compound; space group; system; measured; theory; remark; result
HfH2Se2; P-1, no. 2; -; -; HSE06; -; "theoretical largest energy gap near the Fermi level 1.377 eV; theoretical HOMO-LUMO energy gap ΔE_HL 1.377 eV"
MgCu2SiS4; Pmn21; Hf substituting for Cu, 1 in 8; undoped MgCu2SiS4 (orthorhombic, Pmn21): band gap = 3.2 eV; r2SCANh; -; "theoretical largest energy gap near the Fermi level 1.211 eV; theoretical HOMO-LUMO energy gap ΔE_HL 1.211 eV; net spin magnetic moment per cell 1 Bohr magnetons"
Co2TeO3Cl2; -; two-dimensional (2D) nanosheet; -; HSE06; -; "theoretical largest energy gap near the Fermi level 2.991 eV; theoretical HOMO-LUMO energy gap ΔE_HL 2.991 eV; maximum site-projected spin moment 2.684 Bohr magnetons"
Y2ScN3; Cmc21; Cd substituting for Sc, 25% Cd; -; DD-RSH-CAM; doubtful: the moment doesn't fit the electron count, so bands are partly filled on this k-mesh; "theoretical largest energy gap near the Fermi level 1.921 eV; theoretical HOMO-LUMO energy gap ΔE_HL 0.000 eV; net spin magnetic moment per cell 0.750 Bohr magnetons; maximum site-projected spin moment 0.184 Bohr magnetons"
Al3N2P; Cm, no. 8; neutral vacancy on the nitrogen sublattice (site 4 of 4), 36-atom host supercell; -; revPBE0; doubtful; theoretical largest energy gap near the Fermi level 1.022 eV
Pb4AsI5; P-1, no. 2; neutral vacancy on the lead sublattice (next to 1 As and 5 I), 30-atom host supercell; -; HSE06; -; "theoretical largest energy gap near the Fermi level 1.077 eV; theoretical HOMO-LUMO energy gap ΔE_HL 0.000 eV"
In7P6As; C2; -; -; rMS-RPBEl; -; "theoretical largest energy gap near the Fermi level 0.751 eV; theoretical HOMO-LUMO energy gap ΔE_HL 0.751 eV"
Rb3NiF7; P4/mbm, no. 127; neutral vacancy on the rubidium sublattice (10-fold site), 44-atom host supercell; -; HSE12s; -; "theoretical largest energy gap near the Fermi level 3.166 eV; theoretical HOMO-LUMO energy gap ΔE_HL 0.046 eV; net spin magnetic moment per cell 0.944 Bohr magnetons; maximum site-projected spin moment 0.477 Bohr magnetons"
In2GaSe2S; P3m1, no. 156; -; -; HSE06+D3(BJ); -; "theoretical largest energy gap near the Fermi level 0.955 eV; theoretical HOMO-LUMO energy gap ΔE_HL 0.955 eV"
K3NaP2O6F2; P-3m1, no. 164; -; -; HSE06; -; "theoretical largest energy gap near the Fermi level 6.520 eV; theoretical HOMO-LUMO energy gap ΔE_HL 6.520 eV"
MgV2O6; C2/m; Br substituting for O (2-fold site), 1 in 36; -; HSE06; doubtful: this method may have relaxed the cell to another structure than the given one; "theoretical largest energy gap near the Fermi level 2.581 eV; theoretical HOMO-LUMO energy gap ΔE_HL 2.581 eV"
MgAl10O16; R3m, no. 160; -; -; HSE06; -; "theoretical largest energy gap near the Fermi level 6.585 eV; theoretical HOMO-LUMO energy gap ΔE_HL 6.585 eV"
FrICl2; R-3m, no. 166; substitutional selenium on the iodine site, 1 out of 8; -; AM05; -; "theoretical largest energy gap near the Fermi level 1.561 eV; theoretical HOMO-LUMO energy gap ΔE_HL 0.000 eV"
ordered CdS0.875Se0.125; R3m, no. 160; neutral cadmium self-interstitial, 48-atom host supercell; -; LDA; -; "theoretical largest energy gap near the Fermi level 0.404 eV; theoretical HOMO-LUMO energy gap ΔE_HL 0.000 eV"
Ge7S2Se2Te3; Cm, no. 8; -; -; DD-PBE0; -; "theoretical largest energy gap near the Fermi level 0.483 eV; theoretical HOMO-LUMO energy gap ΔE_HL 0.483 eV"
geikielite (MgTiO3); R-3, no. 148; substitutional strontium on the magnesium site, 1 out of 14; undoped MgTiO3 (R-3): band gap = 3.7 eV (298 K); r²SCAN; -; "theoretical largest energy gap near the Fermi level 3.938 eV; theoretical HOMO-LUMO energy gap ΔE_HL 3.938 eV"
rock-salt PbSe; Fm-3m, no. 225; substitutional molybdenum on the lead site, 1 out of 16; undoped PbSe (Fm-3m): band gap = 0.28 eV (direct); r²SCAN; doubtful: the moment doesn't fit the electron count, so bands are partly filled on this k-mesh; "theoretical largest energy gap near the Fermi level 0.364 eV; theoretical HOMO-LUMO energy gap ΔE_HL 0.000 eV"
Cd3HgSe2Te2; Amm2, no. 38; substitutional indium on the cadmium site (site 1 of 2), x_In = 8.33%; -; HSE06; -; "theoretical largest energy gap near the Fermi level 0.598 eV; theoretical HOMO-LUMO energy gap ΔE_HL 0.000 eV"
GaAl2P3; P63mc; -; -; MN12-SX; -; "theoretical largest energy gap near the Fermi level 2.188 eV; theoretical HOMO-LUMO energy gap ΔE_HL 2.188 eV"
zinc-blende ZnSe; -; substitutional lead on the zinc site, x_Pb = 6.25%; undoped ZnSe (zincblende, F-43m): band gap = 2.7 eV (298 K); DSH; -; "theoretical largest energy gap near the Fermi level 2.050 eV; theoretical HOMO-LUMO energy gap ΔE_HL 2.050 eV"
KAg3CdC6N6; P312, no. 149; -; -; HSEsol; -; "theoretical largest energy gap near the Fermi level 3.361 eV; theoretical HOMO-LUMO energy gap ΔE_HL 3.361 eV"
YRhZn4; F-43m, no. 216; -; -; mBEEF; -; "theoretical largest energy gap near the Fermi level 0.393 eV; theoretical HOMO-LUMO energy gap ΔE_HL 0.393 eV"
In2B5N7; Cm, no. 8; substitutional aluminum on the boron site (site 4 of 5), 1 out of 15; -; GW (G0W0@r2SCAN); -; "theoretical largest energy gap near the Fermi level 1.581 eV; theoretical HOMO-LUMO energy gap ΔE_HL 1.581 eV"
LiZn2AlO4; I-42m, no. 121; -; -; HSE06; -; "theoretical largest energy gap near the Fermi level 4.350 eV; theoretical HOMO-LUMO energy gap ΔE_HL 4.350 eV"
HfTiSnS6; R3, no. 146; substitutional bismuth on the hafnium site, 1 out of 4; -; r2SCAN+rVV10; -; "theoretical largest energy gap near the Fermi level 0.565 eV; theoretical HOMO-LUMO energy gap ΔE_HL 0.000 eV"
Ba2GeNAs; P21/m; neutral H interstitial, 40-atom cell; -; HSE06; -; "theoretical largest energy gap near the Fermi level 0.354 eV; theoretical HOMO-LUMO energy gap ΔE_HL 0.000 eV"
Cu10In5B5Se18Br2; P1, no. 1; close dopant pair; -; CAM-B3LYP; -; "theoretical largest energy gap near the Fermi level 3.486 eV; theoretical HOMO-LUMO energy gap ΔE_HL 3.486 eV"
Tl2PtCl4Br2; I4/mmm, no. 139; substitutional bismuth on the platinum site, 1 out of 4; -; HSE06; doubtful: a missing or small moment may come from starting with too little spin, or none; "theoretical largest energy gap near the Fermi level 1.894 eV; theoretical HOMO-LUMO energy gap ΔE_HL 0.000 eV"
MgZrSi2O7; C2, no. 5; neutral vacancy on the silicon sublattice, 33-atom host supercell; -; HSE06; -; "theoretical largest energy gap near the Fermi level 2.825 eV; theoretical HOMO-LUMO energy gap ΔE_HL 2.490 eV; net spin magnetic moment per cell 4 Bohr magnetons; maximum site-projected spin moment 0.749 Bohr magnetons"
alpha-GeTe; R3m, no. 160; substitutional iron on the germanium site, x_Fe = 12.5%; undoped GeTe (R3m): optical gap = 0.8 eV (crystalline, approximate absorption edge, probably Burstein-shifted above the true gap); r2SCANh; -; "theoretical largest energy gap near the Fermi level 0.374 eV; theoretical HOMO-LUMO energy gap ΔE_HL 0.000 eV; net spin magnetic moment per cell 4 Bohr magnetons; maximum site-projected spin moment 3.430 Bohr magnetons"
HgZn2SSe2; Imm2, no. 44; -; -; HSE06; -; "theoretical largest energy gap near the Fermi level 1.411 eV; theoretical HOMO-LUMO energy gap ΔE_HL 1.411 eV"
3C-AlN; -; substitutional cobalt on the aluminum site, x_Co = 12.5%; undoped AlN (zincblende, F-43m): band gap = 5.4 eV (298 K); PBEsol; -; "theoretical largest energy gap near the Fermi level 1.125 eV; theoretical HOMO-LUMO energy gap ΔE_HL 0.000 eV"